Within r2SCAN-D4/SMD//B3LYP-D4, HF2⁻-mediated In–N bond scission in the InN model cluster In(NH2)2(NH3)-NHIn(NH2)2(NH3) in water (extra explicit waters: 3, etchant: 1 M, path: new group binds to the metal first) (remark: this method missed its lab check; the metal has fewer neighbors than in many solids, so may react far more easily than its film; the metal may hold too few waters; ωB97M-V's barriers on metals are below measured ones; forms with a further bridge, which can be much lower, were left out) is found to have a maximum Gibbs energy rise from the reactants or any minimum to a later transition state at 25 °C of 52.1 kJ/mol and a log10 k (Eyring, per bond, k in s⁻¹, 25 °C, 1 M etchant) of 3.7.

SiGe cluster model Si(GeH3)3-H undergoing Si-H oxidation by H2SO5 in water (3 additional explicit water molecules, 1 M preassociated etchant, single-step oxidation) was studied in r2SCAN-D4/SMD//B3LYP-D4 (remark: this method missed its lab check; B3LYP-D4 and ωB97M-V disagree, so the saddle may be misplaced), where its maximum Gibbs energy rise from the reactants or any minimum to a later transition state at 25 °C equals 72.8 kJ/mol and its log₁₀(k_TST/s⁻¹) per bond (25 °C, [preassociated etchant] = 1 M) equals 0.0.

Within PBE0-D3(BJ)/SMD//B3LYP-D4, Si-O bond cleavage in Si(OH)F2-OH by H2F3⁻ in aqueous solution (3 additional explicit waters, etchant concentration 1 mol/L, associative mechanism, alternative to the lowest-energy path located) (remark: this method missed its lab check) is found to have a maximum Gibbs energy rise from the reactants or any minimum to a later transition state at 25 °C of 40.5 kJ/mol.

Within PBE0-D3(BJ)/SMD//B3LYP-D4, Ti–O bond cleavage in Ti(OH)3-OTi(OH)3 (a cluster model of TiO2) by Cl⁻ in aqueous solution (extra explicit waters: 3, etchant: 1 M, path: new group binds to the metal first) (remark: this method missed its lab check; the metal has fewer neighbors than in many solids, so may react far more easily than its film; the metal may hold too few waters; ωB97M-V's barriers on metals are below measured ones; forms with a further bridge, which can be much lower, were left out) is found to have a maximum Gibbs energy rise from the reactants or any minimum to a later transition state at 25 °C of 74.4 kJ/mol and a log10 k (Eyring, per bond, k in s⁻¹, 25 °C, 1 M etchant) of -0.2.

Si–N bond cleavage in the silicon oxynitride cluster model Si(OSiH3)(NH2)2-NHSiH3 by H2PO4⁻ in aqueous solution (plus 3 explicit H2O, etchant conc. 1 M, proceeding associatively) was studied in ωB97M-V/SMD//B3LYP-D4 (remark: this method missed its lab check; ωB97M-V's Si-N barriers are far below those from measured etch rates), where its maximum Gibbs energy rise from the reactants or any minimum to a later transition state at 25 °C equals 33.0 kJ/mol, its log10 k (Eyring, per bond, k in s⁻¹, 25 °C, 1 M etchant) equals 7.0 and its log_10 of the per-bond second-order Eyring rate constant (M⁻¹ s⁻¹) at 25 °C in the dilute limit equals 7.0.

aqueous-phase scission of the scandium–nitrogen bond in ScCl2(H2O)-NHSc(OH)2(H2O) (a molecular model for ScN) by H3PO4 (extra explicit waters: 3, etchant: 1 M, path: new group binds to the metal first) was studied in LC-ωPBE-D3(BJ)/SMD//B3LYP-D4 (remark: this method missed its lab check; rough, as its top isn't a saddle; the metal has fewer neighbors than in many solids, so may react far more easily than its film; the metal may hold too few waters; ωB97M-V's barriers on metals are below measured ones; forms with a further bridge, which can be much lower, were left out), where its ΔG‡ at 25 °C (maximum rise in G from the reactants or any prior on- or off-path minimum) equals 78.3 kJ/mol and its log10 k (Eyring, per bond, k in s⁻¹, 25 °C, 1 M etchant) equals -0.9.

the aqueous cleavage of the Si-N bond of Si(SiH3)(NH2)2-NHSiH3 (a cluster model of silicon-rich nitride) by water (helped by H3PO4) (plus 3 explicit H2O, etchant conc. 1 M, proceeding associatively) was studied in ωB97M-V/SMD//B3LYP-D4 (remark: this method missed its lab check; probably overstates the barrier, as another protonated group would leave first; another of the molecules may react from a side branch more easily; ωB97M-V's Si-N barriers are far below those from measured etch rates), where its maximum Gibbs energy rise from the reactants or any minimum to a later transition state at 25 °C equals 46.2 kJ/mol and its log10 k (Eyring, per bond, k in s⁻¹, 25 °C, 1 M etchant) equals 4.7.

Within LC-ωPBE-D3(BJ)/SMD//B3LYP-D4, aqueous-phase scission of the tungsten–oxygen bond in WO2(OH)-OWO2OH (a molecular model for WO3) by H3PO4 (no further explicit waters, etchant at 1 mol/L, an alternative to the lowest path found, a path on which the metal first binds the new group) (remark: this method missed its lab check; the metal has fewer neighbors than in many solids, so may react far more easily than its film; the metal may hold too few waters; ωB97M-V's barriers on metals are below measured ones; forms with a further bridge, which can be much lower, were left out) is found to have a maximum Gibbs energy rise from the reactants or any minimum to a later transition state at 25 °C of 37.0 kJ/mol.

Within ωB97M-V/SMD//B3LYP-D4, the aqueous cleavage of the Si-O bond of Si(OSiH3)2(OH)-OH (a cluster model of SiO2) by H2F3⁻ (3 further explicit waters, etchant at 1 mol/L, associative path) (remark: this method missed its lab check) is found to have a maximum Gibbs energy rise from the reactants or any minimum to a later transition state at 25 °C of 46.3 kJ/mol, a log10 k (Eyring, per bond, k in s⁻¹, 25 °C, 1 M etchant) of 4.7 and a log_10 of the per-bond second-order Eyring rate constant (M⁻¹ s⁻¹) at 25 °C in the dilute limit of 4.7.

Within LC-ωPBE-D3(BJ)/SMD//B3LYP-D4, Si–H bond oxidation in SiH2(OH)-H by aqueous H2O2 (extra explicit H2O: 3, etchant: 1 mol/L, path: alternative to lowest found, mechanism: multistep oxidation) (remark: this method missed its lab check) is found to have a maximum Gibbs energy rise from the reactants or any minimum to a later transition state at 25 °C of 151.4 kJ/mol.

OH⁻-mediated Ge–O bond scission in the GeO2 model cluster Ge(OH)3-OGe(OH)3 in water (plus 4 explicit H2O, etchant conc. 1 M, proceeding associatively) was studied in r2SCAN-D4/SMD//B3LYP-D4 (remark: this method missed its lab check), where its maximum Gibbs energy rise from the reactants or any minimum to a later transition state at 25 °C equals 31.0 kJ/mol and its log10 k (Eyring, per bond, k in s⁻¹, 25 °C, 1 M etchant) equals 7.4.

Si-C bond breaking by HF in the water-solvated Si(OH)3-CH3 cluster model of a low-permittivity organosilicate (no further explicit waters, etchant at 1 mol/L, an alternative to the lowest path found, direct path with no adduct) was studied in DLPNO-CCSD(T)/CBS//B3LYP-D4 plus ωB97M-V/SMD solvation (remark: this method missed its lab check), where its maximum Gibbs energy rise from the reactants or any minimum to a later transition state at 25 °C equals 181.7 kJ/mol.